Simulation summary

According to HSE06 hybrid DFT, a neutral Pd vacancy defect in Zr<sub>4</sub>PdAu (P4/mmm) (relative to the pure elements, supercell of 24 atoms) (remark: doubtful: it includes the strain energy of another functional's geometry) has an energy of formation of 2.55 eV.
At the HSE03+SOC level, a neutral Sn-on-Pt antisite (site 1 of 2) in a sheet of SnPt3S8 (36-atom cell) shows an IP of 6.75 eV.